DFT results

Cu2As2Te3I2 (space group P-3m1) / r2SCAN+rVV10 / net magnetization: 0.00 Bohr magnetons per atom
KBaInP2 (space group Ima2) / PBE / net magnetization: 0.00 Bohr magnetons per atom
KCr5Te8 (space group C2/m) / r2SCAN / net magnetization: 1.07 Bohr magnetons per atom
CsKTa2Si4O14 (space group Amm2) / r2SCAN / net magnetization: 0.00 Bohr magnetons per atom
NaYTc2O6 (space group R3) / r2SCAN / net magnetization: 0.00 Bohr magnetons per atom
SrCo3Ru3As4 (space group P-6m2) / PBE / net magnetization: 0.00 Bohr magnetons per atom
ScB4 (space group P4/mbm) / PBE / net magnetization: 0.00 Bohr magnetons per atom
SmAsTe (space group Pnma) / r2SCAN+rVV10 (remark: 4f moments left out) / net magnetization: 0.00 Bohr magnetons per atom